Computed values

Formula	System	Method	Remark	Result
amorphous InGaZnO$_{4}$ surface at a coverage of 6.9 OH per nm²	Cl atom (bonded to In, and to In of the surface) of intact adsorbed InCl3, coverage 0.86 per nm²	HSE06 ΔSCF on r2SCAN+rVV10 geometries	not checked against measurements; one small patch, and a learned potential made the glass; the surface is metastable, as it has a lower form; partly dissociated, with a bond stretched by over 18%; a bond of the surface opens	Cl 2p3/2 binding energy shift relative to Cl bonded to In in gas-phase InCl$_{3}$ -2.25 eV
amorphous Al$_{2}$O$_{3}$ surface at a coverage of 7.2 OH per nm²	Cl atom (bonded to Ge; Cl-Ge 2.23 Å) of intact adsorbed GeCl4, coverage 0.90 per nm²	PBEsol ΔSCF on r2SCAN+rVV10 geometries	not checked against measurements; one small patch, and a learned potential made the glass; the surface is metastable, as it has a lower form; a bond of the surface opens	Cl 2p3/2 binding energy shift relative to Cl bonded to Ge in gas-phase GeCl$_{4}$ -2.77 eV
Mo(110) (clean surface)	Cl atom (bonded to Si, and to Mo of the surface; one of 3 alike) of intact adsorbed SiHCl3, coverage 0.89 per nm²	RPBE ΔSCF on r2SCAN+rVV10 geometries	not checked against measurements; at best metastable, as a reacted form is lower	Cl 2p3/2 BE shift (after adding the work function of the surface without adsorbates, reference: Cl attached to Si in SiHCl$_{3}$ vapor) -1.24 eV
bare AlN(10-10)	Cl atom (bonded to Al of the surface) of the adsorbed product of the step MoO2Cl2 → MoO2Cl* + Cl*, coverage 1.08 per nm²	r2SCAN ΔSCF on r2SCAN+rVV10 geometries	not checked against measurements; the product may have lower forms	Cl 2p3/2 binding energy shift relative to Cl bonded to Mo in gas-phase MoO$_{2}$Cl$_{2}$ -2.94 eV; initial-state contribution to the Cl 2p3/2 core-level shift relative to Cl bonded to Mo in gas-phase MoO$_{2}$Cl$_{2}$ -1.91 eV; final-state term of ΔBE(Cl 2p3/2) vs. gas-phase MoO$_{2}$Cl$_{2}$ (reference Cl bonded to Mo) -1.03 eV
β-Si$_{3}$N$_{4}$(0001) (6.0 NH$_{2}$/nm², 6.0 NH/nm²)	Cl atom (in BClH2N; bonded to B) of the adsorbed product of the step N-BCl2* + NH3 → N-BCl(NH2)* + HCl (earlier: BCl3 binds at N-H and loses Cl as HCl), coverage 0.67 per nm²	PBEsol ΔSCF on r2SCAN+rVV10 geometries	not checked against measurements; the product may have lower forms	Cl 2p3/2 binding energy shift relative to Cl bonded to B in gas-phase BCl$_{3}$ -3.24 eV
silanol-terminated SiO$_{2}$ (α-cristobalite, (101) face) with 4.9 single ≡Si–OH sites per nm²	Cl atom (in Cl3HMoO; bonded to Mo; one of 3 alike) of the adsorbed product of the step O-MoCl4* + H2O → O-MoCl3(OH)* + HCl (earlier: MoCl5 binds at O-H and loses Cl as HCl), coverage 0.61 per nm²	PBEsol ΔSCF on r2SCAN+rVV10 geometries	not checked against measurements; the product may have lower forms	Cl 2p3/2 binding energy shift relative to Cl bonded to H in gas-phase HCl -2.76 eV
HfO$_{2}$($\bar{1}$11) (monoclinic, hydroxylated, 2.3 terminal OH nm⁻² + 2.3 bridging OH nm⁻²)	Cl atom (in Cl5Si2; bonded to Si, and to Hf of the surface; one of 2 alike) of the adsorbed product of the step O-H* + Si2Cl6 → O-Si(SiCl3)Cl2* + HCl (SiCl3 = trichlorosilyl), coverage 0.76 per nm²	HSE06 ΔSCF on r2SCAN+rVV10 geometries	not checked against measurements; the product may have lower forms	Cl 2p3/2 binding energy shift relative to Cl bonded to Si in gas-phase Si$_{2}$Cl$_{6}$ -2.42 eV
p(2×2)-O/Ir(111) (0.25 ML, fcc hollow)	Cl atom (in CH3Cl2Si; bonded to Si) of reacted SiMeCl3 (split into CH3Cl2Si (on Ir and O) and Cl (on Ir)), coverage 0.98 per nm²	r2SCAN ΔSCF on r2SCAN+rVV10 geometries	not checked against measurements; other products may be lower	core-level Cl 2p3/2 binding-energy shift (relative to Cl bonded to Si in gaseous SiMeCl3, after adding the adsorbate-free surface's work function) -1.25 eV; initial-state part of the Cl 2p3/2 shift (relative to Cl bonded to Si in gaseous SiMeCl3, after adding the adsorbate-free surface's work function) 0.30 eV; final-state (screening) part of the Cl 2p3/2 shift (relative to Cl bonded to Si in gaseous SiMeCl3, after adding the adsorbate-free surface's work function) -1.55 eV
bare RuAl (110) substrate	Cl atom (bonded to Al and 2 Ru of the surface) of reacted BCl3 (split into BCl2 (on Ru) and Cl (on Al and Ru)), coverage 1.00 per nm²	PBEsol ΔSCF on r2SCAN+rVV10 geometries	not checked against measurements; other products may be lower	Cl 2p3/2 BE shift (after adding the work function of the surface without adsorbates, reference: Cl attached to B in BCl$_{3}$ vapor) -3.09 eV
Ru(0001), with a quarter layer of O in hcp hollows (2×2)	Cl atom (bonded to Si, and to Ru of the surface) of intact adsorbed SiCl2, coverage 0.99 per nm²	r2SCAN ΔSCF on r2SCAN+rVV10 geometries	not checked against measurements; a bond of the surface opens	Cl 2p3/2 BE shift (after adding the work function of the surface without adsorbates, reference: Cl attached to Si in SiCl$_{2}$ vapor) -2.15 eV; initial-state Cl 2p3/2 chemical shift referenced to Si-bonded Cl in the free SiCl$_{2}$ molecule, after adding the surface's pre-adsorption work function 0.55 eV; Cl 2p3/2 BE shift due to final-state effects, referenced to Cl bound to Si in SiCl$_{2}$ vapor (WF of the adsorbate-free surface added to the BE) -2.70 eV
Rh(111) (clean surface)	Cl atom (in Cl4Mo; bonded to Mo, and to 2 Rh of the surface; one of 2 alike) of the adsorbed product of the step MoCl5 → MoCl4* + Cl*, coverage 1.01 per nm²	PBEsol ΔSCF on r2SCAN+rVV10 geometries	not checked against measurements; the product may have lower forms	Cl 2p3/2 BE shift (after adding the work function of the surface without adsorbates, reference: Cl attached to H in HCl vapor) -3.41 eV
Cu(111) (clean surface)	Cl atom (bonded to Si; one of 2 alike) of intact adsorbed SiH2Cl2, coverage 1.14 per nm²	r2SCAN ΔSCF on r2SCAN+rVV10 geometries	not checked against measurements	Cl 2p3/2 BE shift (after adding the work function of the surface without adsorbates, reference: Cl attached to Si in SiH$_{2}$Cl$_{2}$ vapor) -2.36 eV; initial-state Cl 2p3/2 chemical shift referenced to Si-bonded Cl in the free SiH$_{2}$Cl$_{2}$ molecule, after adding the surface's pre-adsorption work function 0.16 eV; Cl 2p3/2 BE shift due to final-state effects, referenced to Cl bound to Si in SiH$_{2}$Cl$_{2}$ vapor (WF of the adsorbate-free surface added to the BE) -2.52 eV